We ran rev-vdW-DF2 on dissociation of adsorbed CO into adsorbed C and O atoms on the Hf/N-terminated HfN(100) surface (remark: the barrier may be too low, as DFT didn't follow the whole path) and found that its C-O bond length in the transition state (breaking bond) is 2.00 Å, its TS imaginary mode frequency with a frozen slab (absolute value) is 241 cm^-1, its q_ads(TS), net Bader charge is -1.35 e and its ΔE_ZPE‡ for the forward reaction is -0.04 eV.